First-principles data

[transition-state theory on rev-vdW-DF2//r2SCAN+rVV10] clean (110) surface of tungsten, reaction C8H18O3P* → C8H18O2P* + O* at a full inhibitor layer of octylphosphonic acid (bound by OctPO3H2 → PC8H18O3* + ½ H2; 5.4 per nm²), 1.48 nm² periodic slab model (remark: r2SCAN+rVV10 missed its lab check on layers' densities and losses; an unconfirmed saddle; faster ways of decomposing weren't searched; the product can fall back, so it assumes a further step that takes 1 s; the products may lie far above their lowest places; the saddle covers only part of the step; with estimated vibrations): log10 of the net rate per site in s⁻¹ at 150 °C, ignoring competing reactions = 2.4, log10 of the net rate per site in s⁻¹ at 250 °C, ignoring competing reactions = 2.5, log10 of the net rate per site in s⁻¹ at 350 °C, ignoring competing reactions = 2.1, log10 of the net rate per site in s⁻¹ at 450 °C, ignoring competing reactions = 1.8
[transition-state theory on r2SCAN+rVV10] amorphous HfO2 film surface with an areal OH density of 6.7/nm², reaction O-H* + HfCpCl3 → O-Hf(C5H5)Cl2* + HCl (HfCpCl3 = trichloro(cyclopentadienyl)hafnium) at a full inhibitor layer of acetylacetone (enol) (bound by Hacac + OH* → C5H7O2* + H2O; 3.3 per nm²), less one molecule per cell,, cell footprint 1.19 nm², gas pressure set to 10 Pa (remark: not checked against measurements; from a constrained structure, not a true saddle; one patch of a glass that a learned potential made; the inhibitors move aside, over an unknown barrier; the true top may be higher; with estimated vibrations): Ea(from adsorbed state, 250 °C) in the Arrhenius rate law = 0.72 eV, log10 of the forward prefactor in s⁻¹ at 250 °C, with the adsorbed state as the initial state = 11.1, log10 of the first-order rate constant for reaction of the adsorbed species, in s⁻¹, at 250 °C = 4.1, lg of the reactive collision probability at the surface at 250 °C = -9.9